[r2SCAN+rVV10] gamma′-V₂O₅: calculated band gap E_g = 1.9 eV; vs measured: V2O5 (Pmmn): band gap = 2.3 eV
[DFT-HSE06] B₂O₃ (C2, #5): calculated band gap E_g = 8.2 eV; vs measured: B2O3 (α, hexagonal, P3121): band gap = 9.0 eV
[DFT-HSE06] Cu₂MgTe₂ (P-3m1, #164): calculated band gap E_g = 1.0 eV
[DFT-r2SCAN] LuCuSn (P6₃mc, #186): calculated band gap E_g = 0.0 eV
[DFT-HSE06] Ge₂₃Si₄ (Fd-3m, #227): calculated band gap E_g = 1.0 eV
[DD-RSH-CAM] TlSmO₂ (R-3m, #166) (remark: 4f levels left out): calculated band gap E_g = 3.0 eV
[G0W0 with spin-orbit coupling] Tl4BaV2O8 (I41/a): calculated band gap E_g = 4.1 eV
[DFT-HSE06] Li₂Sn₂S₃ (R-3m, #166): calculated band gap E_g = 1.0 eV
[DFT-r2SCAN] SrCd₃ (Cmcm, #63): calculated band gap E_g = 0.0 eV
[G0W0 with spin-orbit coupling] Pb₂(CO₃)I₂ (P4/mbm, #127): calculated band gap E_g = 2.8 eV
[DFT-HSE06] MgSn(BO3)2 (R-3): calculated band gap E_g = 5.9 eV
[optB86b-vdW] TlSnSeCl (Pmmn): calculated band gap E_g = 0.8 eV
[DFT-PBEsol] SrSb2 (Fd-3m): calculated band gap E_g = 0.0 eV
[DFT-HSE06] NaLi2Sb (Imm2): calculated band gap E_g = 1.2 eV
[DFT-HSE06] Cs₂Li₃Br₅ (C2/m, #12): calculated band gap E_g = 5.7 eV
[DFT-HSE06] BrF₃ (Cmc2₁, #36): calculated band gap E_g = 4.1 eV